## fluorinated monoclinic HfO₂(1̄11) surface (18.3 F/nm²), C atom (bonded to 3 H and C; 1.9 Å above the adsorbate-free surface's top heavy atom) of intact adsorbed ZnEt2, coverage = 0.76/nm2
HSE06 ΔSCF on r²SCAN+rVV10 geometries results
remark: its lab check passed, but had no case like this; the surface is metastable, as it has a lower form; a bond of the surface opens
core-level C 1s binding energy (from the vacuum level of the adsorbate-free surface, calibrated to one measured line): 289.84 eV